transition-state theory on ωB97M-V//r2SCAN+rVV10 gives the reaction Ru(tmm)(CO)3 → Ru(tmm)(CO)2* + CO (Ru(tmm)(CO)3 = tricarbonyl(trimethylenemethane)ruthenium) on (101)-oriented α-cristobalite SiO2 capped with 4.9 NH2 per nm² of surface (A = 1.63 nm², P = 10 Pa) (remark: r2SCAN+rVV10 missed its lab check on sticking probabilities; a lower path may exist; the slab has a lower form; the surface is metastable, as it has a lower form) an Arrhenius parameter Ea for the rate constant from the adsorbed state at 250 °C of 1.51 eV, a log10 of the rate constant from the adsorbed state in s⁻¹ at 250 °C of -1.5, a lg(k_rev/s⁻¹), T = 250 °C of 4.0 and a log10 of the probability of reaction per gas-surface collision at 250 °C of -13.8.
transition-state theory on r2SCAN+rVV10 gives the reaction Ru(tmm)(CO)3 → C7H5O3Ru* + H* (by C-H scission; Ru(tmm)(CO)3 = tricarbonyl(trimethylenemethane)ruthenium) at a full inhibitor layer of 3-hexyne (bound by hexyne → C6H9* + ½ H2; 3.0 per nm²), less one molecule per cell, on clean Pt(111) surface (A = 1.67 nm², P = 10 Pa) (remark: not checked against measurements; with estimated vibrations) an Arrhenius parameter Ea for the rate constant from the adsorbed state at 250 °C of 0.46 eV, a log10 of the frequency factor for reaction of the adsorbed molecule in s⁻¹ at 250 °C of 13.1, a log10 of the rate constant from the adsorbed state in s⁻¹ at 250 °C of 8.6, a lg(k_rev/s⁻¹), T = 250 °C of 8.7 and a log10 of the probability of reaction per gas-surface collision at 250 °C of -3.7.
transition-state theory on ωB97M-V//r2SCAN+rVV10 gives the reaction Ru(C6H6)* + H2 → Ru(H2)* + C6H6 (with the co-reactant's H-H bond parted) on hydroxylated monoclinic ZrO2(-111), with 4.5 bridging OH per nm², carrying the product of Ru(C6H6)(chd) → Ru(C6H6)* + chd (A = 1.33 nm², P = 10 Pa) (remark: not checked against measurements; a lower path may exist) an Arrhenius parameter Ea for the rate constant from the adsorbed state at 250 °C of 0.75 eV, a log10 of the rate constant from the adsorbed state in s⁻¹ at 250 °C of 4.7 and a log10 of the probability of reaction per gas-surface collision at 250 °C of -11.8.
transition-state theory on r2SCAN+rVV10 predicts that the reaction Mo(MeCp)(CO)2(NO) → O* + C8H7MoNO2* (Mo(MeCp)(CO)2(NO) = dicarbonyl(methylcyclopentadienyl)(nitrosyl)molybdenum) at a full inhibitor layer of acetylacetone (enol) (bound by Hacac → C5H7O2* + ½ H2; 3.4 per nm²), less one molecule per cell, on TiN (100), bare (A = 1.78 nm², P = 10 Pa) (remark: not checked against measurements; from a constrained structure, not a true saddle; the rate leaves out the wait in a deeper state, so may be far too fast; the top may be a constrained point on the way into the layer; with estimated vibrations) has an Arrhenius parameter Ea for the rate constant from the adsorbed state at 250 °C of 0.38 eV.